Simulation summary

According to the Bethe-Salpeter equation (on r2SCAN's bands), SrAl2O4 (P21) (gap: HSE06) has a lowest singlet exciton binding energy from the Bethe–Salpeter equation of 0.790 eV, an energy of the first non-dark singlet exciton relative to the lowest singlet of 0.000 meV and a ΔE_ST of 126.7 meV. According to the Bethe-Salpeter equation (on r2SCAN's bands), tetragonal Dy₂Ba₃O₆ (No. 139) (gap: HSE06) has a lowest singlet exciton binding energy from the Bethe–Salpeter equation of 0.639 eV, an energy of the first non-dark singlet exciton relative to the lowest singlet of 460 meV and a ΔE_ST of 12.8 meV. At the the Bethe-Salpeter equation (on r2SCAN's bands) level, InNbO4 (P2/c) shows a lowest singlet exciton binding energy from the Bethe–Salpeter equation of 0.758 eV, an energy offset ΔE of the lowest optically bright exciton from the lowest singlet state of 97 meV, an energy of the first non-dark singlet exciton relative to the lowest singlet of 97 meV, a first bright exciton's total oscillator strength of 0.80 per nm³, a first bright exciton's oscillator strength in its most strongly absorbed polarisation of 2.4 per nm³ and a ΔE_ST of 113.7 meV. According to the Bethe-Salpeter equation (on r2SCAN's bands), orthorhombic GaBi₃O₆ (No. 36) has a lowest singlet exciton binding energy from the Bethe–Salpeter equation of 0.362 eV, an energy offset ΔE of the lowest optically bright exciton from the lowest singlet state of 0.000 meV, an energy of the first non-dark singlet exciton relative to the lowest singlet of 0.000 meV, a first bright exciton's total oscillator strength of 0.15 per nm³, a first bright exciton's oscillator strength in its most strongly absorbed polarisation of 0.5 per nm³ and a ΔE_ST of 175.2 meV. According to the Bethe-Salpeter equation (on r2SCAN's bands), monoclinic Cs₂SiS₃ (No. 12) (gap: HSE06) has a lowest singlet exciton binding energy from the Bethe–Salpeter equation of 1.219 eV, an energy offset ΔE of the lowest optically bright exciton from the lowest singlet state of 732 meV, an energy of the first non-dark singlet exciton relative to the lowest singlet of 555 meV, a first bright exciton's total oscillator strength of 0.44 per nm³, a first bright exciton's oscillator strength in its most strongly absorbed polarisation of 1.3 per nm³ and a ΔE_ST of 179.5 meV. According to the Bethe-Salpeter equation (on r2SCAN's bands), orthorhombic Sn₂SrO₃ (No. 54) (gap: HSE06) has a lowest singlet exciton binding energy from the Bethe–Salpeter equation of 0.583 eV, an energy offset ΔE of the lowest optically bright exciton from the lowest singlet state of 293 meV, an energy of the first non-dark singlet exciton relative to the lowest singlet of 143 meV and a ΔE_ST of 366.0 meV. According to the Bethe-Salpeter equation (on r2SCAN's bands), orthorhombic Ga₄Bi₂O₉ (No. 55) (gap: HSE06) has a lowest singlet exciton binding energy from the Bethe–Salpeter equation of 0.427 eV, an energy offset ΔE of the lowest optically bright exciton from the lowest singlet state of 86 meV, an energy of the first non-dark singlet exciton relative to the lowest singlet of 86 meV, a first bright exciton's total oscillator strength of 0.30 per nm³, a first bright exciton's oscillator strength in its most strongly absorbed polarisation of 0.9 per nm³ and a ΔE_ST of 227.4 meV. At the the Bethe-Salpeter equation (on r2SCAN's bands) level, monoclinic Al₄GeO₈ (No. 12) (gap: HSE06) shows a lowest singlet exciton binding energy from the Bethe–Salpeter equation of 0.869 eV, an energy offset ΔE of the lowest optically bright exciton from the lowest singlet state of 656 meV, an energy of the first non-dark singlet exciton relative to the lowest singlet of 656 meV, a first bright exciton's total oscillator strength of 0.80 per nm³, a first bright exciton's oscillator strength in its most strongly absorbed polarisation of 2.4 per nm³ and a ΔE_ST of 234.4 meV. According to the Bethe-Salpeter equation (on r2SCAN's bands), tetragonal ReNaO₄ (No. 88) (gap: HSE06) has a lowest singlet exciton binding energy from the Bethe–Salpeter equation of 2.189 eV, an energy offset ΔE of the lowest optically bright exciton from the lowest singlet state of 446 meV, an energy of the first non-dark singlet exciton relative to the lowest singlet of 195 meV, a first bright exciton's total oscillator strength of 0.38 per nm³, a first bright exciton's oscillator strength in its most strongly absorbed polarisation of 1.1 per nm³ and a ΔE_ST of 435.2 meV. At the the Bethe-Salpeter equation (on r2SCAN's bands) level, dimorphite (As₄S₃) (No. 62) shows a lowest singlet exciton binding energy from the Bethe–Salpeter equation of 0.627 eV, an energy offset ΔE of the lowest optically bright exciton from the lowest singlet state of 322 meV, an energy of the first non-dark singlet exciton relative to the lowest singlet of 322 meV, a first bright exciton's total oscillator strength of 0.14 per nm³, a first bright exciton's oscillator strength in its most strongly absorbed polarisation of 0.4 per nm³ and a ΔE_ST of 192.3 meV. At the the Bethe-Salpeter equation (on r2SCAN's bands) level, tetragonal Al₂SeS₂ (No. 109) (gap: HSE06) shows a lowest singlet exciton binding energy from the Bethe–Salpeter equation of 0.392 eV, an energy offset ΔE of the lowest optically bright exciton from the lowest singlet state of 0.000 meV, an energy of the first non-dark singlet exciton relative to the lowest singlet of 0.000 meV, a first bright exciton's total oscillator strength of 0.98 per nm³, a first bright exciton's oscillator strength in its most strongly absorbed polarisation of 1.5 per nm³ and a ΔE_ST of 334.3 meV. At the the Bethe-Salpeter equation (on r2SCAN's bands) level, beta-SbBr₃ shows a lowest singlet exciton binding energy from the Bethe–Salpeter equation of 0.622 eV, an energy offset ΔE of the lowest optically bright exciton from the lowest singlet state of 0.000 meV, an energy of the first non-dark singlet exciton relative to the lowest singlet of 0.000 meV, a first bright exciton's total oscillator strength of 0.77 per nm³, a first bright exciton's oscillator strength in its most strongly absorbed polarisation of 2.3 per nm³ and a ΔE_ST of 521.0 meV.